{"formula": "(100)-oriented triclinic LiNa3O5W surface", "sg": "P-1", "case": "10.4 Å film", "xc": "r2SCAN+D3(BJ)", "surface energy [J/m²]": 1.2}
{"formula": "Zr2TiRuN4", "sg": "P21/m", "case": "(100) surface, 10.2 Å film", "xc": "HSEsol", "remark": "doubtful: it includes the strain energy of another functional's geometry", "surface energy [J/m²]": 2.7}
{"formula": "Ta5W", "sg": "P4/mmm", "case": "(110) surface, 9.2 Å film", "xc": "vdW-DF3-opt1", "remark": "doubtful: it includes the strain energy of another functional's geometry", "surface energy [J/m²]": 2.7}
{"formula": "(101)-oriented tetragonal MgN2Ta surface", "sg": "I41/amd", "case": "3.8 Å film", "xc": "MACE-MPA-0 (machine-learned potential)", "surface energy [J/m²]": 1.9}
{"formula": "(110)-oriented tetragonal AlFe2 surface", "sg": "I41/amd", "case": "3.8 Å film", "xc": "MEAM (force field)", "surface energy [J/m²]": 2.0}
{"formula": "(10-10)-oriented hexagonal AlCu3Nb2 surface", "sg": "P63/mmc", "case": "12.8 Å film", "xc": "HSE12s", "remark": "doubtful: it includes the strain energy of another functional's geometry", "surface energy [J/m²]": 2.0}
{"formula": "TiPdSi", "sg": "Pnma", "case": "(110) surface, 9.7 Å film", "xc": "PET-OMAD-S (machine-learned potential)", "surface energy [J/m²]": 2.3}
{"formula": "(10-10)-oriented hexagonal HfPdSi surface", "sg": "P-62m", "case": "7.6 Å film", "xc": "DFT-PBEsol", "surface energy [J/m²]": 2.2}
{"formula": "(11-20)-oriented rhombohedral Cu3Ir surface", "sg": "R-3m", "case": "6.5 Å film", "xc": "r2SCAN+SOC", "remark": "doubtful: it includes the strain energy of another functional's geometry", "surface energy [J/m²]": 2.2}
{"formula": "(11-20)-oriented rhombohedral potassium hydrosulfide surface", "sg": "R3m", "case": "4.9 Å film", "xc": "mBEEF", "surface energy [J/m²]": 0.2}
{"formula": "(110)-oriented cubic Ir2ZnZr surface", "sg": "Fm-3m", "case": "4.4 Å film", "xc": "DFT-r2SCAN", "surface energy [J/m²]": 1.9}
{"formula": "(100)-oriented tetragonal CrV7 surface", "sg": "I4/mmm", "case": "10.4 Å film", "xc": "DFT-PBEsol", "surface energy [J/m²]": 2.8}
{"formula": "GaAlSb2", "sg": "Pca21", "case": "(100) surface, 15.0 Å film", "xc": "HSEsol", "remark": "doubtful: it includes the strain energy of another functional's geometry", "surface energy [J/m²]": 0.5}
{"formula": "(110)-oriented tetragonal Al2Co3W surface", "sg": "P4/mmm", "case": "7.7 Å film", "xc": "PET-OMat-S (machine-learned potential)", "surface energy [J/m²]": 2.5}
{"formula": "AuAsTe4", "sg": "C2/m", "case": "(010) surface, 8.4 Å film", "xc": "PET-OMat-S (machine-learned potential)", "surface energy [J/m²]": 0.2}
{"formula": "Ca3CuN2O", "sg": "P4/mmm", "case": "(110) surface, 4.9 Å film", "xc": "r2SCAN+rVV10", "surface energy [J/m²]": 0.9}
{"formula": "Hf2AlSi2", "sg": "Immm", "case": "(100) surface, 3.8 Å film", "xc": "r2SCAN+rVV10+SOC", "remark": "doubtful: the cells may differ in a second way, such as a distortion that only some of them made, so their differences needn't come from the stated change", "surface energy [J/m²]": 2.0}
{"formula": "(100)-oriented orthorhombic CHfTi2 surface", "sg": "Cmmm", "case": "11.4 Å film", "xc": "DFT (LDA)", "remark": "doubtful: it includes the strain energy of another functional's geometry", "surface energy [J/m²]": 2.1}
{"formula": "(100)-oriented orthorhombic Ni2PtRu3 surface", "sg": "Pmma", "case": "7.4 Å film", "xc": "DFT-HSE06", "remark": "doubtful: it includes the strain energy of another functional's geometry", "surface energy [J/m²]": 2.6}
{"formula": "(010)-oriented orthorhombic AlCu3Ti2 surface", "sg": "Cmmm", "case": "6.3 Å film", "xc": "DFT-r2SCAN", "surface energy [J/m²]": 2.0}
{"formula": "(100)-oriented monoclinic GaGe2Na5 surface", "sg": "P21/m", "case": "11.1 Å film", "xc": "DFT-HSE06", "remark": "doubtful: it includes the strain energy of another functional's geometry", "surface energy [J/m²]": 0.4}
{"formula": "(100)-oriented tetragonal O4TiV surface", "sg": "I41md", "case": "9.7 Å film", "xc": "HISS", "remark": "doubtful: it includes the strain energy of another functional's geometry", "surface energy [J/m²]": 0.6}
{"formula": "(0001)-oriented hexagonal Fe3Mn surface", "sg": "P63/mmc", "case": "3.9 Å film", "xc": "DFT-PBEsol", "remark": "doubtful", "surface energy [J/m²]": 3.1}
{"formula": "PtPS", "sg": "P213", "case": "(110) surface, 8.2 Å film", "xc": "DFT-HSE06", "remark": "doubtful: it includes the strain energy of another functional's geometry", "surface energy [J/m²]": 0.5}
{"formula": "Be2Hf", "sg": "P6/mmm", "case": "(11-20) surface, 7.5 Å film", "xc": "optB86b-vdW", "remark": "doubtful: it includes the strain energy of another functional's geometry", "surface energy [J/m²]": 2.8}
{"formula": "LaY3In2", "sg": "Pmc21", "case": "(110) surface, 4.7 Å film", "xc": "BEEF-vdW", "remark": "doubtful: it includes the strain energy of another functional's geometry", "surface energy [J/m²]": 1.1}
{"formula": "SrLaSi3", "sg": "Cmcm", "case": "(100) surface, 9.0 Å film", "xc": "r2SCAN+SOC", "remark": "doubtful: it includes the strain energy of another functional's geometry", "surface energy [J/m²]": 1.1}
{"formula": "(10-10)-oriented trigonal Al4Fe7Ga surface", "sg": "P-3m1", "case": "7.0 Å film", "xc": "PET-OMat-S (machine-learned potential)", "remark": "doubtful: the cells may differ in a second way, such as a distortion that only some of them made, so their differences needn't come from the stated change", "surface energy [J/m²]": 2.0}
{"formula": "(110)-oriented tetragonal MoPdTa2 surface", "sg": "P4/mmm", "case": "11.4 Å film", "xc": "r2SCAN-L", "remark": "doubtful: it includes the strain energy of another functional's geometry", "surface energy [J/m²]": 2.2}
{"formula": "(100)-oriented tetragonal GeInMg2Sr surface", "sg": "I4mm", "case": "4.5 Å film", "xc": "r2SCAN+SOC", "surface energy [J/m²]": 0.8}
{"formula": "(100)-oriented tetragonal CuGa3La surface", "sg": "I4mm", "case": "4.2 Å film", "xc": "DFT-PBEsol", "surface energy [J/m²]": 1.2}
{"formula": "(010)-oriented orthorhombic Ag4Au3 surface", "sg": "Immm", "case": "10.2 Å film", "xc": "MACE-MPA-0 (machine-learned potential)", "surface energy [J/m²]": 0.8}